| compound | symmetry | case | theory | remark | result |
|---|---|---|---|---|---|
| BaPtTe | P63/mmc | (11-20) surface, 9.2 Å film | WC | - | theoretical band gap 0.0 eV |
| Zn3In2Se6 | R3 | - | PET-OMat-S+D3(BJ) (machine-learned potential) | - | formation energy per atom -0.6 eV/atom |
| Y$_3$NbRu$_4$ | #123 | - | r2SCAN | - | electronic density of states near the Fermi level (within about 0.4 eV) 0.478 states/eV per atom |
| RuIrCu | P4/nmm | (101) surface, 10.4 Å film | r²SCAN+D3(BJ)-ATM | - | electronic density of states near the Fermi level (within about 0.2 eV) 0.943 states/eV per atom |
| AlB$_2$ | - | film, in (10$\bar{1}$1) orientation,, film thickness ~10 Å | sX-LDA | - | theoretical band gap 0.0 eV |
| LaY$_3$In$_2$(110) slab | #26 | 14.0-Å-thick slab | HSE12 | - | electron work function 3.5 eV |
| YGeS | P4/nmm | - | PET-OMAD-S (machine-learned potential) | - | arithmetic mean of the Voigt and Reuss shear moduli 53.48 GPa; VRH-averaged elastic modulus E 132.0 GPa; elastic stiffness coefficient c$_{11}$ 169.8 GPa; elastic stiffness coefficient c$_{12}$ 64.18 GPa; elastic stiffness coefficient c$_{13}$ 39.19 GPa; elastic stiffness coefficient c$_{33}$ 131.2 GPa |
| SrTi$_3$O$_7$ | #11 | - | r2SCAN | doubtful: two programs disagree under PBEsol | extinction coefficient at 193 nm 0.998 |
| Hf$_3$Ta$_4$C$_7$ | #2 | zirconium-for-hafnium substitution (site 2 of 2), on 1 of 6 sublattice sites | HSEsol | - | electronic density of states near the Fermi level (within about 0.4 eV) 0.225 states/eV per atom |
| CsCl-type RuSi | - | copper-for-silicon substitution, on 1 of 16 sublattice sites | PET-OMat-S (machine-learned potential) | - | energy of substitution 0.8 eV |
| Si4CSn3 | Cm | - | MACE-MPA-0 (machine-learned potential) | - | cell volume per atom 21 Å³ per atom |
| Fe$_2$Co$_5$Ge(100) slab | #55 | 9.7-Å-thick slab | r2SCAN | - | surface energy per unit area 2.2 J/m² |
| NbMoO5 | P4/nmm | F substituting for O (next to 1 Nb), 1 in 20 | r2SCAN | - | a-axis lattice constant 7.001 Å; length of lattice vector c 4.038 Å; average distance from the dopant site to its nearest neighbor 2.058 Å; volume change per atom 0.927 % |
| VRh$_6$Ga | #123 | neutral rhodium vacancy (next to 8 Rh and 4 V), 32-site supercell, all Δμ = 0 relative to the elemental phases | r2SCAN | - | formation energy 2.3 eV |
| WSeS | P-6m2 | - | r²SCAN+rVV10 | - | a-axis lattice constant 3.236 Å; length of lattice vector c 12.83 Å |
| Sn$_2$OF$_5$ | #12 | chlorine-for-oxygen substitution, on 1 of 4 sublattice sites | LDA | doubtful: it includes the strain energy of another functional's geometry | energy of substitution 3.7 eV |